Within revTPSS, scandium(III) selenide (Sc2Se3) [Pnma, no. 62] (-1% biaxial strain in the (100) plane) (remark: doubtful: the gap is so narrow that the bands may be inverted) is found to have a conduction-band effective mass of 0.63 m₀.
BiLi3Se3 [R3c, no. 161] was studied in LDA, where its conduction-band effective mass equals 0.62 m₀.